{"formula": "tetragonal CdAg", "sg": "P4/mmm, No. 123", "xc": "r²SCAN", "remark": "doubtful: the cell and its end members may not have kept one structure", "mixing enthalpy (reference states: Cd and Ag, both in space group Fm-3m) [meV atom⁻¹]": -76.23}